Computed values

compound; system; functional; remark; result
clean Si(001)-(2×1); reaction SiH3CH3(g) → SiH2CH3* + H* (dissociative adsorption) at facing atoms of two dimer rows (bare Si and bare Si), 2.36 nm² supercell; HSE06-D3(BJ)//r²SCAN+rVV10; "r2SCAN+rVV10 missed its lab check on barriers; a lower path may exist; a state with two lone dangling bonds may have a lower, spin-polarized form"; "activation barrier (from the adsorbed state) -0.04 eV; transition-state energy (relative to the separated reactants) -0.77 eV; reverse barrier 1.38 eV; overall barrier (largest rise from any state to a later one) 0.00 eV"
amorphous SiO₂ surface with a coverage of 4.1 OH/nm²; "etch step (*O)2Si(OH)2 + H2O(g) + NH3(g) → (*O)Si(OH)3 + *OH + NH3(g) (H2O breaking the Si-O back bond, with NH3 as the proton's relay; once the site has reacted with 1 H2O), Si site with initial Si-O bond lengths of 1.61, 1.63, 1.63 and 1.63 Å, cleavage of the 1.63 Å bond, 1.45 nm² surface cell"; HSE06-D3(BJ)//r²SCAN+rVV10 with a CCSD(T) cluster correction; "r2SCAN+rVV10 missed its lab check on barriers; a higher saddle may lie on the way; one patch of a glass that a learned potential made; one site of one small amorphous model; the surface is metastable, as it has a lower form"; "activation barrier (from the adsorbed state) 1.30 eV; transition-state energy (relative to the separated reactants) -0.22 eV; reverse barrier (from an intermediate) 0.50 eV; overall barrier (largest rise from any state to a later one, desorption included) 1.39 eV"